DFT results

| Formula | Space group | System | Functional | Remark | Volume [Å³ per atom] |
|---|---|---|---|---|---|
| ZnAl4As4S | R3m | - | GGA-PBEsol | - | 22 |
| NiPdSi2O8 | Imm2, no. 44 | - | PET-MAD-S 1.6 (machine-learned potential) | - | 9 |
| Hf2CoNi3Si4 | Cm, no. 8 | - | PET-OMAD-S (machine-learned potential) | - | 13 |
| yttrium chromite | Pnma, no. 62 | -0.8% strain applied along the [100] axis | GGA-PBEsol | not the ground state | 11 |
| V5Ru2Fe | I4/mmm, no. 139 | +1% strain applied along the [001] axis | GGA-PBEsol | - | 13 |
| Ni7Ga | I4/mmm, no. 139 | - | HSE | doubtful | 11 |
| Pt3Ni | P4/mmm, no. 123 | -0.8% strain applied along the [001] axis | r²SCAN | - | 14 |
| Pb4CdS2Te3 | Cm, no. 8 | 4 GPa | r²SCAN | - | 28 |
| Rb2LaYO4 | P2/m | - | GGA-PBEsol | - | 18 |
| Ba2CoAuN | P4/mmm, no. 123 | - | MS0 | - | 23 |
| TiIn7 | Fm-3m, no. 225 | - | OFR2 | - | 23 |
| Nb4Mn4Ni4Tl3Ga | P-43m | - | HISS | not the ground state; doubtful | 16 |
| sodium lanthanum titanate | P4/mmm, no. 123 | 5 GPa | r²SCAN | - | 11 |
| Nb3Si5C8 | P3m1, no. 156 | -1.2% strain applied along the [1-100] axis | GGA-PBEsol | - | 12 |
| ordered In0.5Ga0.5P | P3m1, no. 156 | -3% (0001) biaxial strain | GFN1-xTB (tight binding) | - | 23 |
| Ga2AlP2As | I4/mmm, no. 139 | - | PBEsol+D3(BJ) | - | 17 |